DFT results

1. double perovskite Sr2CoOsO6 (space group I4/m): DFT (r2SCAN) ρ 7.16 g/cm3, formation energy with respect to competing phases -22 meV/atom, energy of cohesion 5.45 eV/atom, electronic DOS g(E_F) 0.41 per eV per atom
2. trigonal Ni2Ga3Bi intermetallic (space group P-3m1), spin polarisation off: DFT (r2SCAN) volume per atom 17.6 Å^3/atom
3. tetragonal Fe2Al2Si (iron aluminum silicide) (space group I4/mmm): DFT (PBEsol) ρ 5.59 g/cm3, electronic DOS g(E_F) 0.22 per eV per atom
4. tetragonal KCdP (potassium cadmium phosphide) (space group P4/nmm): DFT (r2SCAN) calculated band-gap energy 1.03 eV
5. BaCr2H4O (space group I4mm): DFT (r2SCAN) volume per atom 13.4 Å^3/atom
6. trigonal Bi2Th3O7Se2 (space group P-3m1): r²SCAN+rVV10 volume per atom 17.9 Å^3/atom
7. monoclinic SrMnP2 (strontium manganese phosphide) (space group P2_1/m): DFT (r2SCAN) largest atom-resolved magnetic moment 3.63 Bohr magnetons, J_s 0.00 T, magnitude of the spin polarisation P at the Fermi energy 0.0 %, energy of the lowest non-ferromagnetic order relative to the ferromagnetic state -551 meV per magnetic atom
8. YAgS2 (space group I41md): r²SCAN+rVV10 net magnetic moment μ 0.00 Bohr magnetons per atom
9. Cu3NbSe3S (space group R3m): DFT (r2SCAN) volume per atom 22.2 Å^3/atom
10. triclinic CrIBr2 (space group P-1): hybrid DFT (HSE06) calculated band-gap energy 2.41 eV
11. rhombohedral Fe8P (iron phosphide) (space group R-3): DFT (PBE) ρ 7.82 g/cm3, formation energy with respect to competing phases 55 meV/atom, energy of cohesion 4.86 eV/atom, electronic DOS g(E_F) 0.84 per eV per atom
12. orthorhombic NaAlS2 (sodium aluminum sulfide) (space group Pna2_1): r²SCAN+rVV10 ρ 2.13 g/cm3, formation energy with respect to competing phases 14 meV/atom, energy of cohesion 4.16 eV/atom